PBE0-D3(BJ)/SMD//B3LYP-D4 predicts that Si–Ge oxidation by ClO⁻(aq) in SiGe modeled as the SiH2(GeH3)-GeH3 cluster (3 extra explicit H2O, [etchant] = 1 M, multistep oxidation pathway) (remark: this method missed its lab check) has a Gibbs energy of the reactant complex relative to the separated reactants (25 °C) of 30.9 kJ/mol, a Gibbs energy of the first transition state relative to the separated reactants (Si-O forms, 25 °C) of 50.1 kJ/mol, a Gibbs energy of the intermediate relative to the separated reactants (adduct, 25 °C) of 43.0 kJ/mol, a Gibbs energy of the second transition state relative to the separated reactants (Ge-O forms, Si-Ge breaks and O-Cl breaks, 25 °C) of 51.1 kJ/mol and a Gibbs energy of the product complex relative to the separated reactants (25 °C) of -353.4 kJ/mol.
scalar-relativistic r2SCAN gives a free pair of neutral carbon and iodine atoms (lowest-lying state found, measured from the free-atom dissociation limit) (remark: not checked against measurements; the basis may hold a barely bound electron too tightly) an interaction energy (0.15 Å apart) of 10403.8 eV.
HSE06 (partly with r2SCAN force constants) + T-matrix and Boltzmann transport predicts that a lithium interstitial defect in monoclinic hafnium oxide (+1 charge state, 1 × 10²⁰ defects per cm³, excluding scattering by free carriers, isotropic average) (remark: the same calculation in r2SCAN missed its lab check on dopants that give free carriers; the defect's scattering is probably a little low; the host's anharmonic force constants fit less well than usual; rough, as an atom is too loosely held to be harmonic) has a lattice thermal conductivity at 300 K (with only the defect's force-constant change, as if it had no mass) of 12.0 W/(m K).
rev-vdW-DF2 + harmonic transition-state theory predicts that outward migration of hydrogen at the Si-terminated (112) face of tetragonal MoSi2 (neglecting tunneling effects, 1.2 hydrogen atoms per square nanometer, reaching the best surface site from the best buried site no deeper than 2.15 Å) (remark: not checked against measurements) has a log10 of the rate constant in s⁻¹ (200 °C) of 8.3, a log10 of the rate constant in s⁻¹ (300 °C) of 9.2 and a log10 of the rate constant in s⁻¹ (400 °C) of 9.8.
r2SCAN+rVV10 predicts that polar orthorhombic (Pca21) Hf0.5Zr0.5O2 with Ca on 3.12% of the cation sites and compensating vacancies on 1.56% of the O sites (clamped to the polar phase's (111) plane at -1% biaxial strain, in its own lowest orientation, one quasi-random Zr16Hf15CaO63 cell) (remark: not checked against measurements) has an energy relative to the polar Pca21 film of 0.0 meV per formula unit.
HSE06 predicts that nitrogen incorporated on the oxygen sublattice adjacent to an oxygen vacancy in magnesium oxide (most stable geometry for each charge state) (remark: the supercell may bias an open shell's anisotropy; not checked against measurements) has a transition level above the valence band top at a hydrostatic volume change of -1.5% (+1/0) of 3.133 eV, a transition level above the valence band top at a hydrostatic volume change of +1.5% (+1/0) of 3.183 eV, a transition level above the valence band top at -2% biaxial strain in the (001) plane in the most favourable orientation (+1/0) of 3.076 eV, a transition level above the valence band top at +2% biaxial strain in the (001) plane in the most favourable orientation (+1/0) of 3.183 eV, a transition level above the valence band top at -1% strain under uniaxial stress along [110] in the most favourable orientation (+1/0) of 3.130 eV and a transition level above the valence band top at +1% strain under uniaxial stress along [110] in the most favourable orientation (+1/0) of 3.127 eV.
r2SCAN + Landauer transport predicts that the (21-34) boundary between twin-related grains of close-packed hexagonal Ru (remark: this method missed its lab check) has a specific resistance of 0.632 fΩ m², a mean electron reflection probability of 52.1 % and a Landauer conductance per area of 0.8238 ×10¹⁵ S/m².
r2SCAN with HSE06 band edges predicts that boron incorporated on the oxygen sublattice in cuprite cuprous oxide has a zero phonon line (electron capture at charge +1) of 1.03 eV, a relaxation energy (electron capture at charge +1) of 0.30 eV, a mean phonon energy (electron capture at charge +1) of 17 meV, a lower bound on the Huang Rhys factor (electron capture at charge +1) of 17.6, a classical barrier to nonradiative capture (electron capture at charge +1) of 0.46 eV and an emission width at 300 K (electron capture at charge +1) of 0.30 eV.
scalar-relativistic LDA gives a free pair of neutral phosphorus and lead atoms (most stable electronic state found within the spin-unrestricted approach) (remark: unlike r2SCAN's) a net number of unpaired spins (0.45 Å apart) of 1 and a net number of unpaired spins (0.5 Å apart) of 1.
HSE06 on r2SCAN geometries gives an O atom (bonded to 1 In and 2 Zn at 1.89 to 2.13 Å) in amorphous multicomponent oxide with In, Ga and Zn cations in a mole ratio of 4:2:3 (pristine structure from quench run 3) (remark: such values missed their lab check; a learned potential made the glass) a quadrupole coupling C_Q of ¹⁷O of 5.66 MHz.
transition-state theory on ωB97M-V//PBE0-D3(BJ) with Lindemann falloff predicts that the gas-phase reaction Al(Me-amd)I2 → Al(CH3)I2 + CH3NCNCH3 (Me-amd: N,N'-dimethylacetamidinate) (remark: this method missed its lab check on main-group rates; the saddle lies below the separated products; a bond opens before this saddle, over an unknown barrier) has a log10 of an upper bound on the rate constant in s⁻¹ (300 °C, in 100 Pa of N2) of -10.2.
PBEsol gives Ge-substituted Hf0.5Zr0.5O2 with the tetragonal P42/nmc structure and an Ge cation fraction of 6.25% (film constrained in plane to the (111) net of the polar phase, biaxially strained by -2%, own lowest-energy orientation, alloy modeled by one Hf15Zr15Ge2O64 SQS) (remark: the same calculation in r2SCAN+rVV10 missed its lab check; the tetragonal cell is distorted, and is tetragonal only on average) an energy relative to the polar Pca21 film of -25.1 meV per formula unit.
B2GP-PLYP-D3(BJ)//ωB97X-D3(BJ) gives the gas-phase dissociative ionization e⁻ + SnH3Me → SnH3 + CH3⁺ + 2 e⁻ (remark: not checked against measurements) a thermochemical threshold energy at 0 K of 12.66 eV.
HSE06 on r2SCAN+rVV10 geometries predicts that 2H-WSe2 (P63/mmc) with a substitutional Nb_W density of 6.7×10²⁰ cm⁻³ (4.17% of the W sublattice) (non-SOC calculation, bulk layered phase, ordered array of charge-neutral dopants, undoped lattice constants from r2SCAN+rVV10) (remark: not checked against measurements; the sampled k-points may miss some valleys) has a Fermi level below the valence band edge of 0.282 eV and a Fermi level below the conduction band edge of 1.708 eV.
transition-state theory on ωB97M-V//r2SCAN+rVV10 predicts that RuO4 adsorbed on a full inhibitor layer of methanesulfonic acid (bound by MeSO3H + OH* → CH3SO3* + H2O; 3.4 per nm²), less one molecule per cell, on amorphous SiO2 with 4.1 OH per 100 Å² of surface (slab cell with a surface area of 1.45 nm²) (remark: not checked against measurements; one patch of a glass that a learned potential made; the slab has a lower form; with estimated vibrations) has a Arrhenius activation energy of molecular desorption (250 °C) of 0.47 eV, a log10 of the rate constant of molecular desorption in s⁻¹ (150 °C) of 9.8, a log10 of the rate constant of molecular desorption in s⁻¹ (250 °C) of 10.9 and a log10 of the rate constant of molecular desorption in s⁻¹ (350 °C) of 11.6.
rev-vdW-DF2 predicts that parallel-stacked bilayer MoS2 in AbA AbA registry (ε_biaxial = -2%, registry given bottom first, anions in caps) (remark: not checked against measurements; sensitive to the choice of valence shells) has an energy relative to AbA BcB stacking of 66.00 meV per unit cell and an interlayer spacing between the facing atomic planes of 3.638 Å.
r2SCAN with HSE06 band edges predicts that Al on C's site in Si2CN4 in Aea2 (remark: such peaks were too low in GaN; this method missed its lab check on levels) has an emission peak if radiative (electron capture at charge 0) of 2.60 eV.
a collision-limit estimate on r2SCAN-D4//PBE0-D3(BJ) gives the gas-phase reaction InMe2(acac) → InMe2 + acac (acac: acetylacetonato) (remark: not checked against measurements) a log10 of an upper bound on the high-pressure rate constant in s⁻¹ (200 °C) of -22.4, a log10 of an upper bound on the high-pressure rate constant in s⁻¹ (300 °C) of -14.9 and a log10 of an upper bound on the high-pressure rate constant in s⁻¹ (400 °C) of -9.6.
transition-state theory on rev-vdW-DF2//r2SCAN+rVV10 gives bis(ethylcyclopentadienyl)ruthenium adsorbed on a full inhibitor layer of acetic acid (bound by AcOH + OH* → C2H3O2* + H2O; 4.5 per nm²), less one molecule per cell, on hydroxylated m-ZrO2(-111) with 4.5 bridging OH/nm² (1.33 nm² surface unit cell, gas-phase pressure of 10 Pa) (remark: not checked against measurements; with estimated vibrations) a log10 of the equilibrium fractional coverage by the intact molecule, ignoring reactions (250 °C) of -6.5.
PBEsol on HSE06 geometries predicts that Si on N's site in wurtzite AlN in P63mc (charge 0, spin 1/2, about C1 symmetry, nucleus: Si with 4 Al at 2.22 to 2.27 Å, part of the defect and with the most spin) (remark: the isotropic part lacks core polarization) has an isotropic ²⁹Si hyperfine coupling a of -20.8 MHz and an axial ²⁹Si hyperfine coupling b (A∥ = a + 2b) of -66.8 MHz.
LAK on r2SCAN geometries predicts that an In atom (neighbours O at 2.14, 2.14, 2.15, 2.16, 2.33 and 2.35 Å; nearest metal In at 3.17 Å; 2.94 Å from the defect) at interstitial H (charge 0; as H on metal; nearest metals Zn at 1.8 Å, Ga at 2.7 Å, Zn at 2.9 Å, In at 2.9 Å and In at 3.2 Å) in amorphous multicomponent oxide with In, Ga and Zn cations in a mole ratio of 1:1:2 (remark: a learned potential made the glass; the structure isn't a minimum in HSE06; this form is never the stable one in HSE06) has a net s spin on the atom (in its PAW sphere) of -0.002 electrons, a net p spin on the atom (in its PAW sphere) of -0.002 electrons and a net d spin on the atom (in its PAW sphere) of -0.001 electrons.
harmonic transition-state theory on rev-vdW-DF2 predicts that the H-transfer step from adsorbed Rh(C2H5)(PF3)2 to the Rh(111) surface, Rh(C2H5)(PF3)2* → Rh(C2H4)(PF3)2* + H* (remark: this method missed its lab check on barriers) has a log10 of the forward rate constant in s⁻¹ (200 °C) of 7.3, a log10 of the forward rate constant in s⁻¹ (300 °C) of 8.2, a log10 of the forward rate constant in s⁻¹ (400 °C) of 8.8 and a log10 of the backward rate constant in s⁻¹ (300 °C, per site at unit coverages) of 5.6.
RPBE//rev-vdW-DF2 predicts that the reaction Mo((CH3)3CN)2(N(CH3)2)2* → Mo(CH3C(CH2)(CH3)N)((CH3)3CN)(N(CH3)2)2* + H* on Mo(321) (remark: this method puts whole depositions too far uphill) has a reaction energy (each species adsorbed separately) of -0.71 eV.
r2SCAN + Boltzmann transport gives Pt2Mo-type Ni2V in Immm, No. 71 (remark: this method missed its lab check) an electron mean free path at 295 K, as ρλ over the phonon-limited resistivity (along a) of 4.47 nm, an electron mean free path at 295 K, as ρλ over the phonon-limited resistivity (along b) of 5.00 nm, an electron mean free path at 295 K, as ρλ over the phonon-limited resistivity (along c) of 4.70 nm, a current-weighted electron mean free path at 295 K (along a) of 6.14 nm, a current-weighted electron mean free path at 295 K (along b) of 5.50 nm and a current-weighted electron mean free path at 295 K (along c) of 5.51 nm.